Computed values

Eu2ZnGe2OS6 in P-421m by B3LYP => spin moment of Eu 6.89 μB